Computed values

vdW-DF-C09 predicts that PbSi₃Sn₄ in Cm has a formation enthalpy of 0.21 eV per atom. PBEsol predicts that CaAgAs in P6₃/mmc has a formation enthalpy of -0.76 eV per atom. PBE predicts that the L12 VIr₃(111) surface (4.4 Å thick film) (remark: doubtful: it includes the strain energy of another functional's geometry) has a specific surface energy of 2.69 J m⁻². PBE gives Zr₃Ru₃VSi₂ in P6̄2m a formation enthalpy of -0.72 eV per atom.